| compound | symmetry | case | theory | result |
|---|---|---|---|---|
| skutterudite CeOs$_{4}$P$_{12}$ | - | temperature: 300 | GGA-PBEsol | mean relative phonon linewidth at 300 K (BTE, PBEsol) 0.4 %; 4ph share of the total scattering rate of heat-carrying phonons in a PBEsol phonon BTE calculation at 300 K 3 % |
| sulvanite copper niobium sulfide | - | - | GGA-PBEsol | mean relative phonon linewidth at 300 K (BTE, PBEsol) 2.1 %; smallest principal value of the PBEsol BTE lattice thermal conductivity tensor at 300 K 5.33 W/(m·K); max/min anisotropy ratio of κ$_{lat}$ at 300 K from Boltzmann transport calculations using the PBEsol functional 1.00; phonon thermal conductivity κ$_{ph}$ in the best heat-conducting direction at 300 K (Boltzmann transport, PBEsol functional) 5.33 W/(m·K); MFP above which phonons contribute half of κ$_{L}$ at 300 K from the Boltzmann transport equation with PBEsol 54.5 nm; PBEsol-BTE mean phonon thermal conductivity at 300 K neglecting phonon-isotope scattering 5.38 W/(m·K) |
| La2O2Se | P-3m1 | - | GGA-PBEsol | mean relative phonon linewidth at 300 K (BTE, PBEsol) 1.7 %; κ$_{L}$ along the lowest-κ$_{L}$ direction (PBEsol, 300 K) 8.94 W/(m·K); lattice thermal conductivity anisotropy ratio (max/min) at 300 K in PBEsol 1.2; phonon thermal conductivity κ$_{ph}$ in the best heat-conducting direction at 300 K (Boltzmann transport, PBEsol functional) 10.92 W/(m·K); MFP above which phonons contribute half of κ$_{L}$ at 300 K from the Boltzmann transport equation with PBEsol 42.8 nm; PBEsol-BTE mean phonon thermal conductivity at 300 K neglecting phonon-isotope scattering 10.43 W/(m·K) |
| monoclinic RbTa(PO$_{4}$)$_{2}$ | C2/c, monoclinic | temperature: 300 | Boltzmann equation in PBEsol | mean relative phonon linewidth at 300 K (BTE, PBEsol) 8.5 % |